Computed values

| Compound | Space group | System | Method | Result |
|---|---|---|---|---|
| monoclinic Sr₃Pt₂O₆ | C2/c | for T = 300 K | r2SCAN | median speed of heat-carrying phonons along the highest-κ direction 1.8 km s⁻¹; median lifetime of the phonons responsible for heat conduction along the easiest heat-flow direction 9.6 ps |
| tetragonal vanadium dioxide (VO₂) | I4/m | for T = 300 K | r²SCAN+U | median vg of heat-carrying phonons along the direction of lowest κ 3.4 km s⁻¹; median phonon lifetime (heat-carrying modes, minimum-κ direction) 34 ps |